Calculated properties

Crystal	System	Theory	Remark	Isotropic ²⁷Al hyperfine coupling a [MHz]	Axial ²⁷Al hyperfine coupling b (A∥ = a + 2b) [MHz]
AlN (aluminum nitride)	pair made of an yttrium-on-aluminum substitution and a nitrogen vacancy defect, charge -1, spin 1, about Cs symmetry, nucleus: Al with 3 N at 1.90 to 1.95 Å, 2.85 Å from the atom with the most spin	PBEsol on HSE06 geometries	the ground state is unsure; the isotropic part lacks core polarization	127	8.56